We ran PBE+D3(BJ) on HfSeTe [P-6m2, hexagonal] and found that its near-Fermi-level density of states (DOS, window half-width ≈ 0.2 eV) is 0.351 states/eV per atom.
When CoNi2Si6 [Immm, orthorhombic] (-1.5% biaxial (001) strain at constant perpendicular cell length) is calculated with DFT-PBEsol, the near-Fermi-level density of states (DOS, window half-width ≈ 0.2 eV) is 0.126 states/eV per atom.
When MgCuO2 [P-6m2, hexagonal] (biaxial ε∥ = +2%, (0001) plane) is calculated with DFT (r2SCAN), the near-Fermi-level density of states (DOS, window half-width ≈ 0.2 eV) is 0.420 states/eV per atom, the average band velocity magnitude at EF is 2.839 10⁵ m/s and the average in-plane stress (tensile positive) is 4.361 GPa.
We ran DFT-PBEsol on KWN2F [P4/mmm, tetragonal] and found that its near-Fermi-level density of states (DOS, window half-width ≈ 0.2 eV) is 0.292 states/eV per atom.